DFT results

ωB97X predicts that trigonal magnesium cadmium mercury sulfide MgCd2HgS4 (P3m1) has a calculated max. energy gap near E_F of 6.174 eV and a calculated ε(lowest unoccupied) − ε(highest occupied) of 6.174 eV.

HSE06 gives tetragonal ScCuOS (P4/nmm) a calculated E_g^dir of 2.641 eV.

HSE06 gives yttrium-site hafnium in orthorhombic cesium yttrium zinc telluride CsYZnTe3 (Cmcm) (1/6 substitution) (remark: doubtful: it includes the strain energy of another functional's geometry) a ΔE_sub of 2.83 eV.

PBEsol gives polonium-site selenium in tetragonal Cd2SPo (I-42d) (1/8 substitution) a ΔE_sub of -0.70 eV.

TM gives a neutral platinum-on-calcium antisite in rhombohedral Ca2Pt3Cu intermetallic (R-3m) (periodic cell with 24 atoms) an electronic density of states near the Fermi level (within about 0.4 eV) of 0.467 states/eV per atom.

r2SCAN+rVV10 gives Mo2VSnS8 (P3m1) an a of 3.285 Å and a cell parameter along the c axis of 24.52 Å.

PBEsol gives a neutral O interstitial in NbRhP (Pnma) (24-atom cell, from the pure elements) a ΔE_f of -0.19 eV.

r2SCAN+SOC predicts that neutral hydrogen in an interstitial position in tetragonal Hg4SSe2Te (I-42m) (pure-element reservoirs, 32-atom supercell) (remark: doubtful: it includes the strain energy of another functional's geometry) has a ΔE_f of 0.73 eV.